DFT results

## hydroxylated α-quartz SiO$_2$(0001) (9.7 geminal silanols/nm²), etch step (*O)SiF3 + H(g) → *O• + SiHF3(g) (H• breaking the last Si-O back bond, from the Si side; once the site has reacted with 1 HF), 1.44 nm² surface cell
r2SCAN+rVV10 results
highest occupied level of the slab (after the step, with any gaseous product gone, relative to vacuum): -8.11 eV
lowest unoccupied level of the slab (after the step, with any gaseous product gone, relative to vacuum): -6.50 eV
change in the cell's outward dipole (after the step, with any gaseous product gone, from the surface before the step): 0.06 e Å